Simulation summary

BaCaTi₂O₆ in Amm2 | SevenNet-0 (machine-learned potential) | volume per atom 12.7 Å^3/atom
GeSi₆ in R3m, +2% biaxial strain in the (0001) plane, other dimensions held | DFT (PBEsol) | directionally averaged hole effective mass (harmonic mean) 0.206 m_0 | strain-induced change in total energy 11.38 meV atom⁻¹ | average of the two in-plane principal stresses (tension taken as positive) 4.257 GPa